Simulation summary

With rev-vdW-DF2, we obtain for the band of the symmetric Hf-Cl stretch of Cl bonded to Hf (one mode per cell) at the reacting site after the step Si-H* + HfCl4 → Si-HfCl3* + HCl on Si(110) with a full monolayer of H in on-top sites (1.3 nm² cell) (remark: the product may have lower forms) a harmonic wavenumber of 373 cm-1.

With r2SCAN+rVV10, we obtain for a gain peak (mostly the Si-H stretch of SiH bonded to Cl and two O) in the infrared difference spectrum (after less before, reacting groups only, field normal to the surface, 20 cm-1 line width) of the step O-SiHCl2* + H2O → O-SiHCl(OH)* + HCl (earlier: SiHCl3 binds at O-H and loses Cl as HCl) on a-SiO2 with 4.1 surface OH sites per nm² (1.5 nm² cell) (remark: such values missed their lab check in r2SCAN+rVV10; one small patch, and a learned potential made the glass; the product may have lower forms) a harmonic wavenumber of 2314 cm-1.